Computed values

formula, space group, case, method, remark, result
Sr2NiO2F2, I4/mmm, -, DFT (PBEsol), -, lowest zone-center optical phonon frequency (negative if imaginary) 123.3 cm^-1
CaMg2H6, No. 123, under biaxial strain of +0.8% in the (110) plane, DFT (PBEsol), -, energy relative to the unstrained structure 0.488 meV atom⁻¹; mean in-plane stress (negative in compression) 0.832 GPa
Ti2CAs, P63/mmc, -, SevenNet-l3i5 (machine-learned potential), doubtful: it relaxed to a cell whose proportions differ from the given one's by over 8%, second-order elastic constant C44 79.89 GPa; VRH Poisson's ratio 0.280; longitudinal sound velocity vl (polycrystalline) 6.343 km s⁻¹; polycrystalline transverse sound velocity 3.507 km s⁻¹; Debye temperature from elastic constants 491.2 K
HfNb2Au9, P-3m1, -, MACE-MPA-0 (machine-learned potential), -, bulk elastic modulus 148 GPa
TiSi2C3, No. 156, pressure: 15 GPa, r2SCAN meta-GGA, -, "lowest zone-center optical phonon frequency (negative if imaginary) 129.5 cm^-1; directionally averaged lattice thermal conductivity κL at room temperature 146.9 W/(m K); κL (⊥ c, 300 K) 189.0 W/(m K); κph ∥ c at room temperature 62.69 W/(m K); mean phonon thermal conductivity κph at room temperature, excluding phonon-isotope scattering 170.5 W/(m K)"
SnPb2SiO8, No. 10, -, DFT (PBEsol), -, lowest zone-center optical phonon frequency (negative if imaginary) -130.6 cm^-1
BeCd3Se4, No. 215, -, DFT (PBEsol), -, "directionally averaged lattice thermal conductivity κL at room temperature 5.525 W/(m K); mean phonon thermal conductivity κph at room temperature, excluding phonon-isotope scattering 5.695 W/(m K)"
CdZn2Te3, No. 156, -, optB88-vdW, -, calculated minimum direct band gap 0.719 eV
PdAuZn, No. 107, -, HSE06 hybrid DFT, -, density of states within about 0.2 eV of the Fermi energy 0.240 states/eV per atom; average electron speed at the Fermi level 10.52 10⁵ m/s
BeZn2Te3, No. 156, -, GW (G0W0@HSE06), -, calculated minimum direct band gap 3.223 eV
RhCu3, No. 187, -, vdW-DF-C09, -, formation energy 0.07 eV atom⁻¹
KSr2SbO, P4/mmm, -, MACE-MPA-0 (machine-learned potential), -, V/N 27.4 Å³/atom